Calculated properties

r2SCAN run on monoclinic Li2CaNb4O8 (space group P2/m, No. 10), (001) surface plane finished: ionization potential = 2.23 eV
r2SCAN run on NaPtAlO4 (space group Imma), (110) surface finished: ionization potential = 5.67 eV
r²SCAN+rVV10 run on monoclinic HgAl2Te4 (space group Pc, No. 7), (010) surface plane finished: ionization potential = 5.51 eV
r²SCAN+rVV10 run on tetragonal BeSiP2 (space group I-42d, No. 122), (110) surface plane finished: ionization potential = 5.85 eV
r2SCAN run on tetragonal ZnSi2As2Te2 (space group P-421m, No. 113), (101) surface plane finished: ionization potential = 5.11 eV
r2SCAN run on Mg2BeN2 (space group R-3m), (10-11) surface finished: ionization potential = 4.28 eV
r²SCAN+rVV10 run on tetragonal Na2MgSiS4 (space group I-42m, No. 121), (110) surface plane finished: ionization potential = 4.47 eV
r2SCAN run on Cs2GeCl3F (space group Pnma), (010) surface finished: ionization potential = 4.74 eV
r2SCAN run on orthorhombic PbBi4Ta2O11Te (space group Ima2, No. 46), (100) surface plane finished: ionization potential = 5.54 eV
r²SCAN+rVV10 run on WMo2Se2S4 (space group Cmcm), (001) surface finished: ionization potential = 5.53 eV
r2SCAN run on cubic K2RuSnH6 (space group Fm-3m, No. 225), (111) surface plane finished: ionization potential = 3.08 eV
r2SCAN run on rhombohedral MoO2F2 (space group R32, No. 155), (0001) surface plane finished: ionization potential = 9.63 eV
r²SCAN+rVV10 run on trigonal GeSbTe (space group P-3m1, No. 164), (0001) surface plane finished: ionization potential = 4.80 eV
r2SCAN run on monoclinic ZnGa2GeN4 (space group Pc, No. 7), (010) surface plane finished: ionization potential = 5.68 eV
r²SCAN+D4 run on orthorhombic Sb4TeS5 (space group Pmn21, No. 31), (010) surface plane finished: ionization potential = 5.38 eV
r2SCAN run on tetragonal Ga4SiTe4 (space group I-4, No. 82), (110) surface plane finished: ionization potential = 5.33 eV
r²SCAN+rVV10 run on orthorhombic YAlSe2S (space group Pnma, No. 62), (121) surface plane finished: ionization potential = 6.10 eV
r2SCAN run on trigonal InSnTaO6 (space group P312, No. 149), (11-20) surface plane finished: ionization potential = 7.75 eV
r²SCAN+U run on KTaSb2O6 (space group Pa-3), (100) surface finished: ionization potential = 4.89 eV
r²SCAN+U run on delafossite LaCuO2 (space group R-3m, No. 166), (01-12) surface plane finished: ionization potential = 4.56 eV
r2SCAN run on Ca4HfTi3Si4O20 (space group P-1), (120) surface finished: ionization potential = 6.84 eV
r²SCAN+rVV10 run on orthorhombic (NO)(BF4) (space group P212121, No. 19), (001) surface plane finished: ionization potential = 9.57 eV
r2SCAN run on HfW2O8 (space group C2/c), (001) surface finished: ionization potential = 9.37 eV
r²SCAN+rVV10 run on chalcopyrite GaAlN2, (102) surface plane finished: ionization potential = 5.90 eV